Formula, Space group, Case, Theory, Remark, Result
NbTa3C4, "Pm-3m, No. 221", -, DFT (LDA), -, density of states within about 0.4 eV of the Fermi energy 0.312 states/eV per atom; enthalpy of mixing ΔH_mix from the Fm-3m end members TaC and NbC -2.342 meV atom⁻¹
V6WN7, "R-3, No. 148", -, DFT-r2SCAN, -, density of states within about 0.4 eV of the Fermi energy 0.670 states/eV per atom
SnGe3, "P63mc, No. 186", "Al on the Sn site, 12.5% Al doping", optB88-vdW, -, density of states within about 0.4 eV of the Fermi energy 0.129 states/eV per atom
MnBe2, "P63/mmc, No. 194", -, vdW-DF-cx, -, density of states within about 0.4 eV of the Fermi energy 0.636 states/eV per atom
MoTaS2Se2, "P3m1, No. 156", "Cl on the S site (next to 3 Mo), (0001)-oriented, in-plane biaxial strain of -1.5%, 1 of 8 sites doped", rev-vdW-DF2, -, density of states within about 0.4 eV of the Fermi energy 0.426 states/eV per atom
GaInTe2, "R-3m, No. 166", -, DFT-PBE, -, density of states within about 0.4 eV of the Fermi energy 0.369 states/eV per atom
Ni4GeSi, "Pmn21, No. 31", -, DFT-r2SCAN, -, density of states within about 0.4 eV of the Fermi energy 0.416 states/eV per atom
Al12Mo2NbTa, "Pmmm, No. 47", "Ni on the Al site (site 2 of 6), 8.33% Ni doping", DFT-PBEsol, -, density of states within about 0.4 eV of the Fermi energy 0.425 states/eV per atom; spin polarization around the Fermi energy -7.58 %; total spin moment per cell 0.310 Bohr magnetons; highest spin moment of any atom 0.189 Bohr magnetons
PbLiN, "P42/mmc, No. 131", -, vdW-DF-C09, -, density of states within about 0.4 eV of the Fermi energy 0.249 states/eV per atom
Ti5C2N3, C2/m, "neutral C vacancy, 30-atom cell", DFT-PBEsol, -, density of states within about 0.4 eV of the Fermi energy 0.337 states/eV per atom
TaTi3Si8, "C222, No. 21", -, DFT-PBE, -, density of states within about 0.4 eV of the Fermi energy 0.285 states/eV per atom
GaAlW2B2, "C2, No. 5", "Ge on the Al site, substituted fraction x = 1/5", DFT-PBEsol, -, density of states within about 0.4 eV of the Fermi energy 0.219 states/eV per atom
ZnCu4, "I4/m, No. 87", "Au on the Zn site, 25% Au doping", AM05, -, density of states within about 0.4 eV of the Fermi energy 0.296 states/eV per atom
Sn3CuO4, "Pmm2, No. 25", "neutral Sn vacancy defect (site 2 of 2), cell size N_atoms = 32", DFT-PBE, -, density of states within about 0.4 eV of the Fermi energy 0.241 states/eV per atom
NiCoO2, "R-3m, No. 166", "F on the O site, 12.5% F doping", PBE+U, not the ground state; doubtful, density of states within about 0.4 eV of the Fermi energy 0.041 states/eV per atom; spin polarization around the Fermi energy -93.74 %; total spin moment per cell 19 Bohr magnetons; highest spin moment of any atom 2.642 Bohr magnetons
W2GeSi3, "Cm, No. 8", "Ga on the Ge site, 25% Ga doping", DFT (LDA), -, density of states within about 0.4 eV of the Fermi energy 0.212 states/eV per atom